Calculated properties

transition state of the gas-phase reaction MoOCl4 + SiH3OH → Mo(OSiH3)(OH)Cl4, singlet path; second reactant: a molecular model of a lone silanol, in its smallest model; surface modeled: silica by ωB97X-V → length of the breaking H–O bond 1.34 Å, H–O Mayer BO (bond being broken) 0.28, distance between the Mo and O atoms of the bond being made 2.07 Å, Mayer bond order of the incipient Mo···O bond 0.63, distance between the H and O atoms of the bond being made 1.12 Å, Mayer bond order of the incipient H···O bond 0.60